{"formula": "InPbTe2", "sg": "R-3m", "xc": "GGA-PBE", "N(E) within ~0.4 eV of EF [states/eV per atom]": 0.443}
{"formula": "Ti2ZrSSe5", "sg": "P3m1, no. 156", "case": "neutral S vacancy (V_S), 36-atom cell", "xc": "GFN1-xTB (tight binding)", "N(E) within ~0.4 eV of EF [states/eV per atom]": 0.903}
{"formula": "Ta2NbWO8", "sg": "Pmmm, no. 47", "xc": "GGA-PBEsol", "N(E) within ~0.4 eV of EF [states/eV per atom]": 0.431}
{"formula": "GeSb2Te4", "sg": "R-3m, no. 166", "xc": "SCAN", "N(E) within ~0.4 eV of EF [states/eV per atom]": 0.462}
{"formula": "TaWS2Se2", "sg": "P3m1, no. 156", "case": "P on the S site (P_S) (next to 3 Ta), 25% P", "xc": "PBE+D3(BJ)", "N(E) within ~0.4 eV of EF [states/eV per atom]": 0.361}
{"formula": "ordered Ta0.5Nb0.5S2", "sg": "P63/mmc, no. 194", "xc": "PBE+D3(BJ)", "N(E) within ~0.4 eV of EF [states/eV per atom]": 0.546}
{"formula": "AgIn", "sg": "P-6m2, no. 187", "case": "Au on the Ag site (Au_Ag), 1 in 18", "xc": "LAK", "N(E) within ~0.4 eV of EF [states/eV per atom]": 0.316}
{"formula": "La3In8Pb", "sg": "Pmmm", "case": "Cd substituting for In (site 3 of 5), 12.5% Cd", "xc": "LAK", "remark": "doubtful", "N(E) within ~0.4 eV of EF [states/eV per atom]": 0.421}
{"formula": "C14 Mg2Y", "sg": "P63/mmc", "case": "neutral Y-on-Mg antisite (site 2 of 2), 36-atom cell", "xc": "GGA-PBEsol", "N(E) within ~0.4 eV of EF [states/eV per atom]": 1.114}
{"formula": "ordered W0.5Mo0.5C", "sg": "Pmm2, no. 25", "case": "P on the C site (P_C) (next to 4 Mo and 2 W), 25% P", "xc": "WC", "N(E) within ~0.4 eV of EF [states/eV per atom]": 0.215}
{"formula": "HfVO4", "sg": "Cmmm, no. 65", "case": "neutral O vacancy (Vac_O) (next to 2 Hf and 1 V), 24-atom cell", "xc": "BLYP", "N(E) within ~0.4 eV of EF [states/eV per atom]": 0.460, "near-EF spin polarization [%]": 99.64, "total magnetization of the cell [μ_B]": 6, "largest on-site spin moment [μ_B]": 1.628}
{"formula": "EuAgAs", "sg": "P63/mmc", "case": "Sn substituting for As, 25% Sn", "xc": "GGA-PBE", "remark": "doubtful", "N(E) within ~0.4 eV of EF [states/eV per atom]": 0.940, "near-EF spin polarization [%]": 88.07}
{"formula": "GaB2As3", "sg": "P3m1", "xc": "r²SCAN", "N(E) within ~0.4 eV of EF [states/eV per atom]": 0.067}
{"formula": "W2MoGe2Si4", "sg": "Fmm2, no. 42", "case": "neutral Si vacancy (V_Si) (next to 2 Ge, 3 Mo, 3 Si and 2 W), 27-atom cell", "xc": "LDA", "N(E) within ~0.4 eV of EF [states/eV per atom]": 0.361}
{"formula": "Hf3Zr3C2N4", "sg": "Pm, no. 6", "xc": "LDA", "N(E) within ~0.4 eV of EF [states/eV per atom]": 0.274}
{"formula": "TaMo3", "sg": "R-3m, no. 166", "xc": "r²SCAN", "N(E) within ~0.4 eV of EF [states/eV per atom]": 0.479}
{"formula": "SbVSe4", "sg": "Imma, no. 74", "xc": "GGA-PBE", "N(E) within ~0.4 eV of EF [states/eV per atom]": 0.455}
{"formula": "TiTaSiGe", "sg": "Pmmn", "xc": "PW91", "N(E) within ~0.4 eV of EF [states/eV per atom]": 0.496}
{"formula": "CsAgF3 perovskite", "sg": "I4/mcm, no. 140", "xc": "LDA", "N(E) within ~0.4 eV of EF [states/eV per atom]": 0.243}
{"formula": "NbWTi2O8", "sg": "Pm, no. 6", "xc": "GGA-PBEsol", "N(E) within ~0.4 eV of EF [states/eV per atom]": 0.422}
{"formula": "ordered Hf0.6Zr0.4N", "sg": "C2/m, no. 12", "xc": "GGA-PBE", "N(E) within ~0.4 eV of EF [states/eV per atom]": 0.324}
{"formula": "NbWMo2S8", "sg": "P1, no. 1", "case": "neutral S vacancy (V_S) (site 1 of 8), 24-atom cell", "xc": "PBE+D3(BJ)", "remark": "doubtful: it relaxed to a cell whose proportions differ from the given one's by over 8%", "N(E) within ~0.4 eV of EF [states/eV per atom]": 0.295}
{"formula": "CuGaSe2", "sg": "P3m1, no. 156", "case": "Al on the Ga site (Al_Ga), 1 in 9", "xc": "r²SCAN", "N(E) within ~0.4 eV of EF [states/eV per atom]": 0.171}
{"formula": "Sn5Ge3Si2", "sg": "Cm", "case": "Al substituting for Ge (next to 2 Si and 2 Sn), 16.7% Al", "xc": "GGA-PBE", "N(E) within ~0.4 eV of EF [states/eV per atom]": 0.163}
{"formula": "TaMoCuAl5", "sg": "P4/mmm, no. 123", "case": "Sn on the Al site (Sn_Al) (next to 6 Al, 2 Cu, 2 Mo and 2 Ta), 1 in 20", "xc": "revTPSS", "N(E) within ~0.4 eV of EF [states/eV per atom]": 0.306}
{"formula": "CSi5", "sg": "P-6m2, no. 187", "case": "Sb on the Si site (Sb_Si) (site 5 of 5), 1 in 30", "xc": "r²SCAN", "N(E) within ~0.4 eV of EF [states/eV per atom]": 0.147}
{"formula": "Ti2HfCN2", "sg": "Imm2, no. 44", "xc": "r²SCAN", "N(E) within ~0.4 eV of EF [states/eV per atom]": 0.328}
{"formula": "Sn3Si5C4Ge4", "sg": "P3m1, no. 156", "case": "neutral Sn vacancy (V_Sn) (next to 3 C), 48-atom cell", "xc": "r²SCAN", "N(E) within ~0.4 eV of EF [states/eV per atom]": 0.192}
{"formula": "SiSn", "sg": "P3m1", "case": "Ga substituting for Si (next to 1 Si and 3 Sn), 1 in 12", "xc": "GGA-PBEsol", "N(E) within ~0.4 eV of EF [states/eV per atom]": 0.165}
{"formula": "Mg3La", "sg": "Fm-3m, no. 225", "case": "Nd on the La site (Nd_La), 1 in 8", "xc": "GGA-PBEsol", "remark": "doubtful", "N(E) within ~0.4 eV of EF [states/eV per atom]": 0.683, "near-EF spin polarization [%]": 26.42}
{"formula": "rock-salt HfN", "case": "neutral C in an interstitial position (C_i), 32-atom cell", "xc": "r2SCAN+SOC", "N(E) within ~0.4 eV of EF [states/eV per atom]": 0.260}
{"formula": "LiAg", "sg": "R-3m", "xc": "PBE+D3(BJ)", "N(E) within ~0.4 eV of EF [states/eV per atom]": 0.289}